At the r²SCAN+U level, MgNiF6 in R-3 (at 600 K) shows a 50% thermal conductivity accumulation frequency of 77 cm-1 and a 90% thermal conductivity accumulation frequency of 240 cm-1.
At the DFT (r2SCAN) level, Tm₆UO₁₂ in R3̄ (at T = 300 K) shows a 50% thermal conductivity accumulation frequency of 48 cm-1 and a 90% thermal conductivity accumulation frequency of 133 cm-1.
According to DFT (r2SCAN), CaGeWO6 in P-31c (at 600 K) has a 50% thermal conductivity accumulation frequency of 59 cm-1 and a 90% thermal conductivity accumulation frequency of 162 cm-1.
According to r²SCAN+U, Bi₂ZnMnO₆ in R3 (at T = 300 K) has a 50% thermal conductivity accumulation frequency of 42 cm-1 and a 90% thermal conductivity accumulation frequency of 103 cm-1.
According to DFT (r2SCAN), Ba₄MgSi₂N₆ in Fddd (at T = 300 K) has a 50% thermal conductivity accumulation frequency of 88 cm-1 and a 90% thermal conductivity accumulation frequency of 367 cm-1.
At the r²SCAN+rVV10 level, ordered Cd₀.₅Zn₀.₅Te in I4̄2d (at T = 300 K) shows a 50% thermal conductivity accumulation frequency of 25 cm-1 and a 90% thermal conductivity accumulation frequency of 68 cm-1.
At the r²SCAN+rVV10 level, dilanthanum triselenide in P2₁/m (at T = 300 K) shows a 50% thermal conductivity accumulation frequency of 45 cm-1 and a 90% thermal conductivity accumulation frequency of 122 cm-1.
According to DFT (r2SCAN), LaYO₂Se in P2₁/m (at T = 600 K) has a 50% thermal conductivity accumulation frequency of 58 cm-1 and a 90% thermal conductivity accumulation frequency of 324 cm-1.
According to r²SCAN+rVV10, RbLuS₂ in R3̄m (at T = 600 K) has a 50% thermal conductivity accumulation frequency of 57 cm-1 and a 90% thermal conductivity accumulation frequency of 106 cm-1.
At the r²SCAN+U level, SrZnCoF₆ in P3̄1c (at T = 300 K) shows a 50% thermal conductivity accumulation frequency of 51 cm-1 and a 90% thermal conductivity accumulation frequency of 132 cm-1.
According to DFT (r2SCAN), AlCrSe₃ in Pnma (at T = 300 K) has a 50% thermal conductivity accumulation frequency of 45 cm-1 and a 90% thermal conductivity accumulation frequency of 95 cm-1.
At the DFT (r2SCAN) level, Ca3RhO6 in R-3 (at 600 K) shows a 50% thermal conductivity accumulation frequency of 66 cm-1 and a 90% thermal conductivity accumulation frequency of 169 cm-1.
According to DFT (r2SCAN), Y₂RhSbO₇ in Imma (at T = 300 K) has a 50% thermal conductivity accumulation frequency of 59 cm-1 and a 90% thermal conductivity accumulation frequency of 164 cm-1.
According to DFT (r2SCAN), Cr2Al in I4/mmm (at 600 K) has a 50% thermal conductivity accumulation frequency of 175 cm-1 and a 90% thermal conductivity accumulation frequency of 248 cm-1.
At the r²SCAN+U level, cobalt(II) metaphosphate in C2/c (at T = 300 K) shows a 50% thermal conductivity accumulation frequency of 86 cm-1 and a 90% thermal conductivity accumulation frequency of 327 cm-1.
According to DFT (r2SCAN), lithium niobate-type zinc metagermanate (at T = 300 K) has a 50% thermal conductivity accumulation frequency of 77 cm-1 and a 90% thermal conductivity accumulation frequency of 239 cm-1.
According to DFT (r2SCAN), TbMoB₄ in Pbam (at T = 300 K) has a 50% thermal conductivity accumulation frequency of 83 cm-1 and a 90% thermal conductivity accumulation frequency of 140 cm-1.
According to r²SCAN+U, Ni2ZrSnO6 in R3 (at 600 K) has a 50% thermal conductivity accumulation frequency of 69 cm-1 and a 90% thermal conductivity accumulation frequency of 183 cm-1.
At the DFT (r2SCAN) level, Ca₂Si₉B₃₆C in Cm (at T = 300 K) shows a 50% thermal conductivity accumulation frequency of 104 cm-1 and a 90% thermal conductivity accumulation frequency of 160 cm-1.
At the r²SCAN+rVV10 level, AgCd₂InS₄ in Cm (at T = 300 K) shows a 50% thermal conductivity accumulation frequency of 45 cm-1 and a 90% thermal conductivity accumulation frequency of 111 cm-1.
At the DFT (r2SCAN) level, half-Heusler TbNiSb in F4̄3m (at T = 300 K) shows a 50% thermal conductivity accumulation frequency of 74 cm-1 and a 90% thermal conductivity accumulation frequency of 142 cm-1.
According to DFT (r2SCAN), double perovskite NaCa₂IO₆ (at T = 300 K) has a 50% thermal conductivity accumulation frequency of 62 cm-1 and a 90% thermal conductivity accumulation frequency of 196 cm-1.
According to DFT (r2SCAN), KScSeS in R3m (at T = 600 K) has a 50% thermal conductivity accumulation frequency of 75 cm-1 and a 90% thermal conductivity accumulation frequency of 164 cm-1.
According to DFT (r2SCAN), TaO2 in Pbca (at 600 K) has a 50% thermal conductivity accumulation frequency of 67 cm-1 and a 90% thermal conductivity accumulation frequency of 248 cm-1.